{"compound": "baddeleyite (ZrO2)", "system": "germanium-strontium pair (Ge_Zr–Sr_Zr), charge state -2", "method": "r2SCAN", "remark": "such values missed their lab check", "initial-state ΔBE(O 1s) vs. defect-free crystal (single atom at r = 1.0 Å from defect center) [eV]": -0.70, "initial-state ΔBE(O 1s) vs. defect-free crystal (single atom at r = 2.1 Å from defect center) [eV]": -0.06, "initial-state ΔBE(O 1s) vs. defect-free crystal (single atom at r = 2.3 Å from defect center) [eV]": -0.06, "initial-state ΔBE(O 1s) vs. defect-free crystal (single atom at r = 2.6 Å from defect center) [eV]": -0.67, "initial-state ΔBE(O 1s) vs. defect-free crystal (single atom at r = 3.1 Å from defect center) [eV]": -0.26, "initial-state ΔBE(O 1s) vs. defect-free crystal (single atom at r = 3.2 Å from defect center) [eV]": -0.54}
{"compound": "monoclinic HfO2", "system": "carbon-strontium pair (C_O–Sr_Hf), defect charge -2, O site with CN = 3, host d(O–Hf) = 2.04–2.14 Å", "method": "r2SCAN", "remark": "such values missed their lab check", "initial-state ΔBE(O 1s) vs. defect-free crystal (single atom at r = 2.5 Å from defect center) [eV]": -0.74, "initial-state ΔBE(O 1s) vs. defect-free crystal (single atom at r = 2.7 Å from defect center) [eV]": -1.08, "initial-state O 1s BE shift vs. pristine bulk (one atom at 2.8 Å from the defect center, lower-valued of 2 distinct environments there) [eV]": -0.05, "O 1s BE shift vs. defect-free bulk in the initial-state approximation (single atom 2.8 Å from the defect centre, higher-valued of 2 environments at this distance) [eV]": 0.98, "initial-state O 1s BE shift vs. pristine bulk (one atom at 3.0 Å from the defect center, lower-valued of 2 distinct environments there) [eV]": -0.73, "O 1s BE shift vs. defect-free bulk in the initial-state approximation (single atom 3.0 Å from the defect centre, higher-valued of 2 environments at this distance) [eV]": -0.03}